DFT results

* tetragonal Tl$_{5}$Se$_{2}$I [I4/mcm], neutral Se vacancy (V$_{\mathrm{Se}}$), 32-atom supercell, elemental reference states: r²SCAN ΔE$_{f}$ 2.5 eV
* monoclinic Cs$_{8}$Ag$_{3}$AuBi$_{4}$ [C2/m]: PET-OMAD-S (machine-learned potential) incompressibility 13 GPa
* trigonal RbAg$_{3}$Se$_{2}$ [P$\bar{3}$m1], Br-for-Se substitution (Br$_{\mathrm{Se}}$), 1 of 12 replaced: GGA-PBEsol net spin magnetisation per cell 0.998 μB, largest local spin magnetic moment μ$_{spin}$ 0.167 μB
* tetragonal Zr$_{4}$NbN$_{4}$ [I4/m]: PET-MAD-S 1.6 (machine-learned potential) isotropic shear modulus μ (Hill approximation) 119.9 GPa, polycrystalline Young's modulus (Hill) 301.6 GPa, elastic modulus C$_{11}$ 386.9 GPa, elastic modulus C$_{12}$ 148.8 GPa, elastic modulus C$_{13}$ 85.18 GPa, elastic modulus C$_{33}$ 457.3 GPa
* monoclinic Ni$_{3}$In$_{4}$ [C2/m], (001) slab, slab thickness = 9.8 Å: r²SCAN specific surface energy 1.0 J/m²
* tetragonal Ta$_{8}$Pt [I4/mmm], (100) slab, slab thickness = 9.6 Å: optB88-vdW work function 4.2 eV
* Ca$_{2}$AgIn, slab cut parallel to the (100) plane, thickness ≈ 10 Å, indexed as {110} in the underlying cubic cell, La substituted for the outermost Ca: GGA-PBEsol work function 3.0 eV
* monoclinic InAl$_{3}$B$_{4}$As$_{8}$ [Cm], O-for-As substitution (O$_{\mathrm{As}}$) (site 7 of 8), 1 of 24 replaced: HSE N(E) within ~0.4 eV of E$_{F}$ 0.078 states/eV per atom
* monoclinic BaAg$_{2}$SiSe$_{2}$Te$_{2}$ [C2]: r²SCAN volume per atom 29 A^3/atom
* orthorhombic LaPtPd$_{4}$ [Cmmm]: HSE N(E) within ~0.4 eV of E$_{F}$ 0.522 states/eV per atom
* hexagonal gallium sesquisulfide, Te-for-S substitution (Te$_{\mathrm{S}}$) (site 3 of 3), 1 of 18 replaced: DD-RSH-CAM computed widest band gap in the vicinity of the Fermi level 2.700 eV, computed electronic gap between occupied and empty levels 2.700 eV; vs experiment: undoped Ga2S3 (α): optical gap 3.42 eV (77 K)
* Ba2Pt3 [C2/c], neutral Pt interstitial, 30-atom cell: r²SCAN largest host-atom relaxation distance 0.455 angstrom
* monoclinic Al2BBiO6 [C2]: GGA-PBEsol ε(0) 16
* BaSn2Te3 [C2/c]: TM (remark: doubtful) m$_{h}$* (harmonic average over directions) 0.325 m₀
* trigonal Cd$_{2}$SnS$_{2}$Se [P3m1], As-for-Se substitution (As$_{\mathrm{Se}}$), 1 of 4 replaced: PET-MAD-S 1.6 (machine-learned potential) ΔE$_{sub}$ 1.2 eV
* orthorhombic KCNS, (010) slab, slab thickness = 6.6 Å: HSE06@PBE conduction band minimum below the vacuum level 1.4 eV
* CaAl2O4 [P21/m], Pt substituting for Al (site 2 of 2), 12.5% Pt: r²SCAN unit cell dimension a 5.599 angstrom, b lattice parameter 3.908 angstrom, lattice parameter c 7.048 angstrom, average distance from the impurity site to the 6 nearest atoms 2.073 angstrom, atomic volume change ΔΩ/Ω$_{0}$ 4.588 %
* tetragonal Zr$_{2}$NbBi [P4/mmm]: HSE03 N(E) within ~0.2 eV of E$_{F}$ 0.502 states/eV per atom, mean Fermi velocity ⟨v$_{F}$⟩ 4.963 10⁵ m/s
* monoclinic Nb$_{11}$Mo [C2/m], neutral Nb vacancy (V$_{\mathrm{Nb}}$) (site 5 of 5), supercell of 36 atoms, under molybdenum-rich conditions: GGA-PBEsol ΔE$_{f}$ 3.1 eV
* Tc2P3, (100) film, about 10 Å thick, with As for the outermost P: HSE12 work function 5.1 eV
* Ba4PdAg3 [Pmm2], In substituting for Pd, 1 in 4: PET-OMat-S (machine-learned potential) ΔE$_{sub}$ 0.3 eV
* hexagonal Nb$_{2}$BAs [P6$_{3}$/mmc]: SevenNet-0 (machine-learned potential) (remark: without LO-TO splitting) ω$_{max}$(Γ) 310 cm-1
* tetragonal Zr$_{2}$TaFe [P4mm], (110) slab, slab thickness = 8.8 Å: HSE computed bandgap 0.0 eV
* tetragonal Ni$_{3}$CuAl$_{2}$ [P4/mmm], (110) slab, slab thickness = 4.1 Å: r²SCAN specific surface energy 1.8 J/m²
* Sb2AsS2 [C2/m], Au substituting for Sb (3-fold site), 1 in 12: r2SCAN+D3(BJ) unit cell dimension a 10.61 angstrom, b lattice parameter 4.021 angstrom, lattice parameter c 12.24 angstrom, average distance from the impurity site to the 3 nearest atoms 2.482 angstrom, atomic volume change ΔΩ/Ω$_{0}$ -1.530 %
* AuCu3-type UPb3 [Pm-3m], Cd substituting for Pb, 1 in 24: vdW-DF2 (remark: not the ground state) N(E) within ~0.4 eV of E$_{F}$ 2.004 states/eV per atom, spin polarization near the Fermi level 64.94 %, net spin magnetisation per cell 20.62 μB, largest local spin magnetic moment μ$_{spin}$ 2.392 μB
* FeNi5Ga2 [I4/mmm]: GGA-PBEsol lowest zone-center optical phonon frequency (negative if imaginary) 153.3 cm-1
* trigonal Ba$_{3}$YHf$_{2}$O$_{9}$ [P$\bar{3}$m1], K-for-Ba substitution (K$_{\mathrm{Ba}}$) (site 1 of 2), 16.7% K substitution: AM05 N(E) within ~0.4 eV of E$_{F}$ 0.740 states/eV per atom
* rhombohedral Nb$_{8}$CuNi$_{3}$Al$_{12}$ [R$\bar{3}$m]: r²SCAN D$_{calc}$ 6.083 g/cm³, average nearest-neighbor distance ⟨d$_{NN}$⟩ 2.588 angstrom, unit cell dimension a 10.22 angstrom, lattice parameter c 11.83 angstrom, average distance d$_{avg}$ from Cu to the 6 nearest atoms 2.494 angstrom, average distance d$_{avg}$ from Ni to the 6 nearest atoms 2.451 angstrom
* HfZr3STe7 [P3m1], Ti substituting for Hf, 1 in 4: r2SCAN+D3(BJ) ΔE$_{sub}$ 0.6 eV
* K2SnSeTe [P-1]: TASK computed widest band gap in the vicinity of the Fermi level 1.611 eV, computed electronic gap between occupied and empty levels 1.611 eV
* rhombohedral Pb$_{4}$CdS$_{3}$Se$_{2}$ [R3m]: SevenNet-0 (machine-learned potential) E$_{f}$ -0.5 eV per atom